monoclinic MgZnW₂O₈ (space group P2, monoclinic); PBE+U; electron effective mass: 1.73 m_e
cubic ordered AlSb₀.₂₅As₀.₇₅ (space group P4̄3m, cubic); PBEsol; electron effective mass: 0.13 m_e
scheelite-type hafnium germanate; mBJ; electron effective mass: 0.90 m_e
In3Ga3S2Se4 (space group Cm), -1% uniaxial strain along [100]; LDA; electron effective mass: 0.09 m_e
tetragonal CsKAgInCl₆ (space group P4/nmm, tetragonal); WC; electron effective mass: 0.26 m_e
tetragonal K₂CaH₂Cl₂ (space group P4/mmm, tetragonal); r2SCAN+D3(BJ); electron effective mass: 0.83 m_e
trigonal GaAl₂As₃ (space group P3m1, trigonal), -0.8% uniaxial strain along [1-100]; LDA; electron effective mass: 0.08 m_e
tetragonal Bi₂ScAlO₆ (space group P4/mmm, tetragonal); PBE; electron effective mass: 0.17 m_e
orthorhombic CuGaPCl (space group I2₁2₁2₁, orthorhombic), -1.5% biaxial strain in the (001) plane, other dimensions held; GLLB-SC (remark: doubtful); electron effective mass: 0.45 m_e
rhombohedral cadmium metastannate (CdSnO₃) (space group R32, rhombohedral), -0.8% biaxial strain in the (11-20) plane; PBE; electron effective mass: 0.15 m_e
ε-lutetium sesquisulfide, +2% uniaxial strain along [11-20]; PBEsol (remark: doubtful); electron effective mass: 0.93 m_e
33R-carborundum, +1.6% uniaxial strain along [0001]; AM05; electron effective mass: 0.49 m_e; vs lab value: unstrained SiC (alpha, wurtzite, P63mc): electron mass 0.6 m_e (300 K)